First-principles data

According to PBEsol, Mo/Ru(2 ML)/Cu(111) (single adatom, pseudomorphic film) (remark: the adatom is partly embedded, or the surface buckles under it; probably depends on the cell's size; the added element's arrangement is assumed) has an energy change upon incorporation by exchange with a surface atom of -0.046 eV.